Calculated properties

vdW-DF-cx gives VPt2Se4Te2 (space group P-3m1) a density of states within about 0.2 eV of the Fermi energy of 0.506 states/eV per atom, a spin polarization ratio near the Fermi energy of 69.68 % and a highest spin magnetic moment among all atomic sites of 1.684 μB.